Computed values

amorphous InGaZnO₄ with 6.9 OH/nm², band of the wag of CH2 bonded to C and N (mixed with the umbrella of CH3 bonded to C; 2 modes per cell) at the reacting site before the step O-SiH2(NEt2)* + H2O → O-SiH2(OH)* + HNEt2 (earlier: SiH2(NEt2)2 binds at O-H and loses NEt2 as HNEt2), A_cell = 1.2 nm²
functional: r2SCAN+rVV10
remark: such values missed their lab check in r2SCAN+rVV10; one small patch, and a learned potential made the glass
intensity-weighted mean harmonic frequency: 1397 cm^-1
ω_harm (D in place of H): 1215 cm^-1

zinc-blende InP (space group F-43m), Mg on In's site next to P on In's site, charge +1, Cs symmetry, local vibrational mode: the highest of 12 found about its light atoms
functional: HSE06 at r2SCAN's lattice
remark: further local modes may be missing
harmonic wavenumber for a supercell of 64 lattice sites with single-k-point sampling: 416 cm^-1

hydroxylated alpha-Al₂O₃ (0001) carrying 15.3 × 10¹⁴ bridging OH/cm², band of the symmetric C-H stretch of CH3 bonded to C (2 modes per cell) at the reacting site after the step Ru(dmbd)(CO)3 → Ru(dmbd)(CO)2* + CO (dmbd = 2,3-dimethylbutadiene), A_cell = 1.4 nm²
functional: r2SCAN+rVV10
remark: such values missed their lab check in r2SCAN+rVV10; the product may have lower forms
intensity-weighted mean harmonic frequency: 3013 cm^-1
anharmonic wavenumber ν̃_anh (Morse approximation): 2885 cm^-1
ω_harm (D in place of H): 2169 cm^-1

clean (100) face of germanium with p(2×2)-ordered buckled dimers, band of the Hf-N stretch of N bonded to two C, Ge and Hf (mixed with the skeletal bend at N bonded to two C, Ge and Hf; skeletal bend at Ge bonded to three Ge and N; one mode per cell) at the reacting site after the step Hf(NMe2)4 → Hf(NMe2)3* + NMe2*, A_cell = 1.3 nm²
functional: r2SCAN+rVV10
remark: the product may have lower forms
harmonic frequency ω: 493 cm^-1
ω_harm (D in place of H): 444 cm^-1

(10-10) surface of β-Si₃N₄ bearing 4.5 NH₂ and 4.5 NH per square nanometer, band of the bend of NH bonded to Hf and Si (one mode per cell) at the reacting site after the step N-H* + Hf(NMe2)4 → N-Hf(NMe2)3* + HNMe2, A_cell = 1.3 nm²
functional: rev-vdW-DF2
remark: such values missed their lab check in r2SCAN+rVV10; the product may have lower forms
harmonic frequency ω: 990 cm^-1

α-cristobalite SiO2(101) with 4.9 single silanols per nm², band of the skeletal bend at O bonded to C and Hf (mixed with the skeletal bend at Hf bonded to two Cl and four O; one mode per cell) at the reacting site after the step O-HfCl3* + HCOOH → O-HfCl2(O2CH)* + HCl (earlier: HfCl4 binds at O-H and loses Cl as HCl), 1.6 nm² cell
functional: DFT-PBEsol
remark: such values missed their lab check in r2SCAN+rVV10; another conformer than in r2SCAN+rVV10; the product may have lower forms
harmonic frequency ω: 813 cm^-1

adsorbate-free AlN(10-10), band of the C-H stretch of CH3 bonded to N (the 3rd highest in wavenumber of 6 such; one mode per cell) at the reacting site after the step Hf(NMe2)4 → Hf(NMe2)3* + NMe2*, A_cell = 0.9 nm²
functional: r2SCAN+rVV10
remark: the product may have lower forms
harmonic frequency ω: 3088 cm^-1
anharmonic wavenumber ν̃_anh (Morse approximation): 2959 cm^-1
ω_harm (D in place of H): 2281 cm^-1

m-ZrO₂, (Ga_Zr–N_O) defect complex, charge +3, at a 3-fold site of O, C1 symmetry, local vibrational mode: the highest of 2, mainly a stretch of O-N
functional: DFT-r2SCAN
remark: its lab check passed, but had no case like this
harmonic frequency ω: 1245 cm^-1
harmonic vibrational frequency with the defect's ¹⁴N replaced by ¹⁵N: 1222 cm^-1
harmonic vibrational frequency with ¹⁸O substituted for ¹⁶O at an O site 1.30 Å from the defect N atom: 1218 cm^-1

HfO₂ (space group Pca2₁, #29), (C_O–Si_Hf) defect complex, charge +4, at a 4-fold site of O, C1 symmetry, local vibrational mode: the 2nd highest of 5, mainly a stretch of O-C
functional: HSE06 at r2SCAN's lattice
remark: its lab check passed, but had no case like this
harmonic frequency ω: 1446 cm^-1

bare β-Ga2O3(010), band of the C-H stretch of CH3 bonded to Si (mixed with the antisymmetric C-H stretch of CH3 bonded to N; one mode per cell) at the reacting site after the step SiMe3(NMe2) → SiMe3* + NMe2*, 1.4 nm² cell
functional: DFT-PBEsol
remark: such values missed their lab check in r2SCAN+rVV10; the product may have lower forms
harmonic frequency ω: 2982 cm^-1

cubic GaAs, (B_Ga–Mg_Ga) defect complex, charge -1, Cs symmetry, local vibrational mode: the 4th highest of 6
functional: DFT-r2SCAN
harmonic frequency ω: 331 cm^-1
ω_harm (²⁶Mg substituted for ²⁴Mg at the defect Mg): 321 cm^-1

ordered Hf₀.₅Zr₀.₅O₂ (space group Pc, #7), (C_O–N_O) defect complex, polar orthorhombic phase, Hf and Zr in alternate (001) planes, charge +3, at a 4-fold site of O and a 3-fold site of O, C1 symmetry, local vibrational mode: the highest of 3, shared by the defect's C and N
functional: PBEsol at r2SCAN's lattice
remark: its lab check passed, but had no case like this; the structure may be metastable in r2SCAN
harmonic frequency ω: 1387 cm^-1